Simulation summary

r²SCAN-D4//PBE0-D3(BJ) predicts that the gas-phase reaction MoCp2H2 → MoCp2H + H (remark: not checked against measurements) has a bond dissociation energy at 298 K (as an enthalpy) of 276.2 kJ mol⁻¹. PBE0-D3(BJ) predicts that the gas-phase reaction WF3(OH)3 → WF2(OH)3 + F has a bond dissociation energy at 298 K (as an enthalpy) of 448.8 kJ mol⁻¹ and an entropy of reaction at 298 K and 1 bar of 154 J/(mol K). ωB97M-V//PBE0-D3(BJ) gives the gas-phase reaction RuI2 → RuI + I (remark: not checked against measurements; unsure, as CCSD(T) disagrees; spin-orbit coupling is treated only roughly) a bond dissociation energy at 298 K (as an enthalpy) of 235.9 kJ mol⁻¹, a ΔG (298 K, 1 bar) of 199 kJ mol⁻¹, a ΔG (500 K, 1 bar) of 172 kJ mol⁻¹ and a ΔG (700 K, 1 bar) of 146 kJ mol⁻¹. ωB97M-V//PBE0-D3(BJ) in PySCF predicts that the gas-phase reaction ZnEt2(thf) → ZnEt2 + THF (thf: tetrahydrofuran) (remark: not checked against measurements) has a bond dissociation energy at 298 K (as an enthalpy) of 35.3 kJ mol⁻¹. CCSD(T)//PBE0-D3(BJ) predicts that the gas-phase reaction WCl5(SH) → WCl5 + SH (remark: not checked against measurements; spin-orbit coupling is treated only roughly) has a bond dissociation energy at 298 K (as an enthalpy) of 137.0 kJ mol⁻¹. ωB97M-V//PBE0-D3(BJ) gives the gas-phase reaction GeCpCl3 → GeCl3 + Cp (remark: not checked against measurements) a bond dissociation energy at 298 K (as an enthalpy) of 249.6 kJ mol⁻¹, a ΔG (298 K, 1 bar) of 192 kJ mol⁻¹, a ΔG (500 K, 1 bar) of 151 kJ mol⁻¹ and a ΔG (700 K, 1 bar) of 111 kJ mol⁻¹. ωB97M-V//PBE0-D3(BJ) in PySCF predicts that the gas-phase reaction TiCl4(PH3) → TiCl4 + PH3 (remark: not checked against measurements) has a bond dissociation energy at 298 K (as an enthalpy) of 15.7 kJ mol⁻¹. CCSD(T)//PBE0-D3(BJ) gives the gas-phase reaction MgCp(hmds) → MgCp + hmds (hmds: bis(trimethylsilyl)amido) (remark: not checked against measurements) a bond dissociation energy at 298 K (as an enthalpy) of 408.3 kJ mol⁻¹. r²SCAN-D4//PBE0-D3(BJ) gives the gas-phase reaction TaCl5(py) → TaCl5 + pyridine (py: pyridine) (remark: not checked against measurements) a bond dissociation energy at 298 K (as an enthalpy) of 113.7 kJ mol⁻¹. CCSD(T)//PBE0-D3(BJ) gives the gas-phase reaction Fe(CO)4(thf) → Fe(CO)3(thf) + CO (thf: tetrahydrofuran) (remark: a ground state's spin is unsure; a large T1 diagnostic; the program warned about an electronic state) a bond dissociation energy at 298 K (as an enthalpy) of 128.1 kJ mol⁻¹. CCSD(T)//PBE0-D3(BJ) predicts that the gas-phase reaction SiMe3(CF3) → SiMe2(CF3) + Me has a bond dissociation energy at 298 K (as an enthalpy) of 391.0 kJ mol⁻¹. PBE0-D3(BJ) predicts that the gas-phase reaction GeMe2F2 → GeMeF2 + Me has a bond dissociation energy at 298 K (as an enthalpy) of 335.2 kJ mol⁻¹ and an entropy of reaction at 298 K and 1 bar of 167 J/(mol K). PBE0-D3(BJ) gives the gas-phase reaction GeH3(NEtMe) → GeH2(NEtMe) + H a bond dissociation energy at 298 K (as an enthalpy) of 314.5 kJ mol⁻¹ and an entropy of reaction at 298 K and 1 bar of 116 J/(mol K). ωB97M-V//PBE0-D3(BJ) predicts that the gas-phase reaction Ni(CO)3(PH3) → Ni(CO)2(PH3) + CO (remark: this method missed its lab check; unsure, as CCSD(T) disagrees) has a bond dissociation energy at 298 K (as an enthalpy) of 102.9 kJ mol⁻¹, a ΔG (298 K, 1 bar) of 54 kJ mol⁻¹, a ΔG (500 K, 1 bar) of 20 kJ mol⁻¹ and a ΔG (700 K, 1 bar) of -14 kJ mol⁻¹. ωB97M(2)//PBE0-D3(BJ) predicts that the gas-phase reaction MoCl6 → MoCl5 + Cl has a bond dissociation energy at 298 K (as an enthalpy) of 128.6 kJ mol⁻¹. PBE0-D3(BJ) predicts that the gas-phase reaction Si(NMe2)2(OH)2 → Si(NMe2)(OH)2 + NMe2 (remark: not checked against measurements) has a bond dissociation energy at 298 K (as an enthalpy) of 396.1 kJ mol⁻¹ and an entropy of reaction at 298 K and 1 bar of 194 J/(mol K). CCSD(T)//PBE0-D3(BJ) gives the gas-phase reaction LaCp2(CF3) → LaCp2 + CF3 (remark: not checked against measurements; a large T1 diagnostic) a bond dissociation energy at 298 K (as an enthalpy) of 347.5 kJ mol⁻¹. ωB97M(2)//PBE0-D3(BJ) predicts that the gas-phase reaction ZnH(NEt2) → Zn(NEt2) + H has a bond dissociation energy at 298 K (as an enthalpy) of 347.3 kJ mol⁻¹. r²SCAN-D4//PBE0-D3(BJ) predicts that the gas-phase reaction B(GeH3)Cl2 → BCl2 + GeH3 (remark: not checked against measurements) has a bond dissociation energy at 298 K (as an enthalpy) of 311.4 kJ mol⁻¹. PBE0-D3(BJ) predicts that the gas-phase reaction ZrCl(OMe)3 → ZrCl(OMe)2 + OMe (remark: not checked against measurements) has a bond dissociation energy at 298 K (as an enthalpy) of 454.1 kJ mol⁻¹ and an entropy of reaction at 298 K and 1 bar of 188 J/(mol K). r²SCAN-D4//PBE0-D3(BJ) predicts that the gas-phase reaction Zr(NMe2)3(NSi2H6) → Zr(NMe2)3 + NSi2H6 (NSi2H6: disilylamido) (remark: not checked against measurements) has a bond dissociation energy at 298 K (as an enthalpy) of 439.8 kJ mol⁻¹. ωB97M-V//PBE0-D3(BJ) predicts that the gas-phase reaction IrCl3 → IrCl2 + Cl (remark: not checked against measurements; spin-orbit coupling is treated only roughly) has a bond dissociation energy at 298 K (as an enthalpy) of 228.4 kJ mol⁻¹, a ΔG (298 K, 1 bar) of 198 kJ mol⁻¹, a ΔG (500 K, 1 bar) of 177 kJ mol⁻¹ and a ΔG (700 K, 1 bar) of 156 kJ mol⁻¹. PBE0-D3(BJ) predicts that the gas-phase reaction BCl3(C2H4) → BCl3 + C2H4 (remark: this method missed its lab check; a ligand is only loosely held) has a bond dissociation energy at 298 K (as an enthalpy) of 7.1 kJ mol⁻¹ and an entropy of reaction at 298 K and 1 bar of 102 J/(mol K). CCSD(T)//PBE0-D3(BJ) predicts that the gas-phase reaction As(CF3)Cl2 → AsCl2 + CF3 has a bond dissociation energy at 298 K (as an enthalpy) of 236.7 kJ mol⁻¹. ωB97M-V//PBE0-D3(BJ) gives the gas-phase reaction Fe(CO)4(PMe3) → Fe(CO)4 + PMe3 (remark: this method missed its lab check; unsure, as CCSD(T) disagrees; a ground state's spin is unsure) a bond dissociation energy at 298 K (as an enthalpy) of 184.0 kJ mol⁻¹, a ΔG (298 K, 1 bar) of 122 kJ mol⁻¹, a ΔG (500 K, 1 bar) of 78 kJ mol⁻¹ and a ΔG (700 K, 1 bar) of 35 kJ mol⁻¹. ωB97M(2)//PBE0-D3(BJ) predicts that the gas-phase reaction SiI3 → SiI2 + I has a bond dissociation energy at 298 K (as an enthalpy) of 144.0 kJ mol⁻¹. CCSD(T)//PBE0-D3(BJ) predicts that the gas-phase reaction GaEt → Ga + Et (remark: not checked against measurements) has a bond dissociation energy at 298 K (as an enthalpy) of 236.8 kJ mol⁻¹. ωB97M(2)//PBE0-D3(BJ) gives the gas-phase reaction Ti(OMe)4(OH2) → Ti(OMe)4 + H2O (remark: not checked against measurements) a bond dissociation energy at 298 K (as an enthalpy) of 36.9 kJ mol⁻¹. r²SCAN-D4//PBE0-D3(BJ) predicts that the gas-phase reaction SnMe3(OMe) → SnMe2(OMe) + Me has a bond dissociation energy at 298 K (as an enthalpy) of 257.3 kJ mol⁻¹. CCSD(T)//PBE0-D3(BJ) gives the gas-phase reaction SbEtCl2 → SbCl2 + Et a bond dissociation energy at 298 K (as an enthalpy) of 239.8 kJ mol⁻¹. PBE0-D3(BJ) gives the gas-phase reaction NbF5(NH3) → NbF5 + NH3 (remark: not checked against measurements) a bond dissociation energy at 298 K (as an enthalpy) of 111.8 kJ mol⁻¹ and an entropy of reaction at 298 K and 1 bar of 145 J/(mol K). r²SCAN-D4//PBE0-D3(BJ) predicts that the gas-phase reaction SnMe3(O2CH) → SnMe3 + O2CH (remark: not checked against measurements) has a bond dissociation energy at 298 K (as an enthalpy) of 371.2 kJ mol⁻¹.